First-principles data

Compound, Symmetry, Functional, Remark, Mean electron effective mass [electron masses]
potassium cadmium bromide (K2CdBr4), C2/m, DFT (LDA), doubtful: it relaxed to a cell whose proportions differ from the given one's by over 8%, 0.29
Al2Ga3N4P, Cm, mBJ, -, 0.26